DFT results

We ran PBEsol on HSE06 geometries on titanium substituting for hafnium adjacent to a vacancy on the oxygen sublattice in m-HfO2 (charge -1, spin 1/2, on the O site with 3 Hf at a mean 2.08 Å, about C1 symmetry, nucleus: Ti with 6 O at 2.04 to 2.41 Å, part of the defect and with the most spin) (remark: transition-metal guests' couplings missed their lab check; the orbital term is left out, and may be large) and found that its axial ⁴⁷Ti hyperfine coupling b (A∥ = a + 2b) is 12.6 MHz.
We ran r2SCAN on HSE06 geometries on Ti on Si's site next to a vacancy of N in beta-Si3N4 [P63/m] (charge -2, spin 1/2, on the N site with 3 Si at a mean 1.74 Å, about Cs symmetry, nucleus: Ti with 3 N at 2.00 to 2.02 Å, part of the defect and with the most spin) (remark: transition-metal guests' couplings missed their lab check; the orbital term is left out, and may be large; in a test radical the isotropic part was over 25% off the all-electron value) and found that its axial ⁴⁷Ti hyperfine coupling b (A∥ = a + 2b) is -9.74 MHz.
We ran PBEsol on HSE06 geometries on a vacancy on the oxygen sublattice in rutile (TiO2) (charge +1, spin 1/2, about Cs symmetry, nucleus: Ti with 5 O at 1.75 to 1.98 Å, 2.84 Å from the atom with the most spin) (remark: hardly checked against measurements for such a metal; the defect's images may have set the spin's place; its structure isn't quite that of the measured centre; the orbital term is left out, and may be large) and found that its axial ⁴⁷Ti hyperfine coupling b (A∥ = a + 2b) is -1.01 MHz.
When Ti on Si's site in Si2N2O [Cmc21] (charge -2, spin 1, about C1 symmetry, nucleus: Ti with 1 O at 1.91 Å and 3 N at 2.05 to 2.08 Å, part of the defect and with the most spin) is calculated with PBEsol on HSE06 geometries (remark: transition-metal guests' couplings missed their lab check; this charge is never the stable one; the ground state is unsure; the orbital term is left out, and may be large), the axial ⁴⁷Ti hyperfine coupling b (A∥ = a + 2b) is 5.80 MHz.
We ran HSE06 hybrid DFT on a titanium interstitial in diamond cubic Si [Fd-3m] (charge +2, spin 1, about C3v symmetry, nucleus: Ti with 10 Si at 2.48 to 2.81 Å, part of the defect and with the most spin) (remark: transition-metal guests' couplings missed their lab check; the orbital term is left out, and may be large) and found that its axial ⁴⁷Ti hyperfine coupling b (A∥ = a + 2b) is 2.72 MHz.
When Ti on Hf's site in HfZrO4 [Pc] (polar orthorhombic phase, Hf and Zr in alternate (001) planes, charge -2, spin 1, about C1 symmetry, nucleus: Ti with 7 O at 2.15 to 2.41 Å, part of the defect and with the most spin) is calculated with DD-PBE0 on HSE06 geometries (remark: transition-metal guests' couplings missed their lab check; the orbital term is left out, and may be large), the axial ⁴⁷Ti hyperfine coupling b (A∥ = a + 2b) is -1.90 MHz.
We ran PBEsol on HSE06 geometries on titanium substituting for zirconium in monoclinic ZrO2 [P21/c] (charge +1, spin 1/2, about C1 symmetry, nucleus: Ti with 7 O at 1.86 to 2.29 Å, part of the defect, 2.07 Å from the atom with the most spin) (remark: transition-metal guests' couplings missed their lab check; a lower, rearranged state exists; the orbital term is left out, and may be large) and found that its axial ⁴⁷Ti hyperfine coupling b (A∥ = a + 2b) is -0.15 MHz.
When a titanium interstitial in wurtzite GaN (charge +1, spin 3/2, about C3v symmetry, nucleus: Ti with 6 N at 2.18 to 2.38 Å and 6 Ga at 2.34 to 2.56 Å, part of the defect and with the most spin) is calculated with HSE06 hybrid DFT (remark: transition-metal guests' couplings missed their lab check; the ground state is unsure; the orbital term is left out, and may be large), the axial ⁴⁷Ti hyperfine coupling b (A∥ = a + 2b) is -0.53 MHz.